First-principles data

NiCaB3O7 [Cmme] by PBE+U => formation energy per atom -2.63 eV atom⁻¹